DFT results

With DFT (PBEsol), we obtain for the band of the Ge-Si stretch of SiH3 bonded to Ge (mixed with the motion of the slab's own bonds; one mode per cell) at the reacting site before the step SiH3* → SiH* + H2(g) (at two bonded surface atoms (Ge-SiH3 and Ge-H)) on otherwise H-covered Si(110) (1.3 nm² cell) (remark: not checked against measurements; rough, from few k-points) an in-plane infrared intensity Ix + Iy per cell of 1.0 km/mol.

Calculations on the band of the torsion of OH bonded to Si (mixed with the N-C stretch of CH3 bonded to N; rock of CH3 bonded to C; one mode per cell) at the reacting site after the step O-H* + Hf(NEtMe)4 → O-Hf(NEtMe)3* + HNEtMe on alpha-cristobalite SiO₂ (101) surface carrying 4.9 × 10¹⁴ single silanols/cm² (A_cell = 1.6 nm²) with r2SCAN+rVV10 (remark: not checked against measurements; the product may have lower forms) yield an IR intensity per cell with the field normal to the surface of 3.7 km/mol.